Simulation summary

Q: What does rev-vdW-DF2 give for monoclinic Mn$_{2}$S$_{2}$TeSe (space group Pm) (1:1 superlattice)?
A: The net magnetic moment is 0.88 μB per atom.

Q: What does DFT-r2SCAN give for orthorhombic Mn$_{2}$Pt$_{3}$Ni$_{3}$ intermetallic (space group Pmmm)?
A: The net magnetic moment is 1.31 μB per atom.

Task: estimate the DFT-PBEsol result for CoCuAl2 (space group P4/mmm).
Answer: net magnetic moment 0.10 μB per atom

Task: estimate the rVV10 result for tetragonal MnFeCo intermetallic (space group I4mm) (remark: doubtful: the cells may be in different spin or electronic states, so their differences needn't come from the stated change).
Answer: net magnetic moment 0.34 μB per atom

Task: estimate the DFT-PBE result for trigonal Cd$_{2}$MnNiS$_{4}$ (cadmium manganese nickel sulfide) (space group P3m1) (1:1 superlattice).
Answer: net magnetic moment 0.79 μB per atom

Q: What does DFT-PBE give for trigonal CoRhNi$_{2}$Cu$_{2}$ intermetallic (space group P3m1) (2:2 superlattice)?
A: The net magnetic moment is 0.54 μB per atom.

Q: What does DFT-r2SCAN give for trigonal FeCo$_{2}$Ni intermetallic (space group P3m1)?
A: The net magnetic moment is 1.73 μB per atom.

Q: What does PW91 give for orthorhombic PdRuFe$_{4}$ intermetallic (space group Cmmm) (1:1 superlattice)?
A: The net magnetic moment is 1.87 μB per atom.

Task: estimate the SCAN result for hexagonal Mn$_{3}$Fe$_{3}$Ge$_{2}$ (manganese iron germanide) (space group P-6m2).
Answer: net magnetic moment 1.71 μB per atom

Q: What does vdW-DF2 give for a 2D sheet of CoBr$_{2}$ (cobalt bromide) (2L, θ = 0°, Br aligned over a deeper Br atom)?
A: The net magnetic moment is 1.00 μB per atom.

Q: What does DFT-r2SCAN give for orthorhombic FeCoPt$_{4}$Ni$_{2}$ intermetallic (space group Pmmm) (1:1 superlattice)?
A: The net magnetic moment is 1.05 μB per atom.

Q: What does DFT-PBEsol give for CoPtPdNi (space group Pmmm)?
A: The net magnetic moment is 0.86 μB per atom.

Task: estimate the DFT (LDA) result for Ti2Cr2CN3 (space group Cmm2) (2 + 2 superlattice).
Answer: net magnetic moment 0.48 μB per atom

Task: estimate the DFT-PBE result for tetragonal AlInMnNi intermetallic (space group P4/mmm) (4:4 superlattice).
Answer: net magnetic moment 0.65 μB per atom

In the lab, MnFeCoNi (fcc, Fm-3m) shows a saturation moment per atom of 0.19 μB (as-cast, not at 0 K).
Q: What does DFT-PBEsol give for orthorhombic MnFeCoNi intermetallic (space group Pmmm) (2:2 superlattice)?
A: The net magnetic moment is 1.93 μB per atom.

Task: estimate the DFT-PBEsol result for hexagonal YFeCuNi$_{3}$ intermetallic (space group P-6m2).
Answer: net magnetic moment 0.54 μB per atom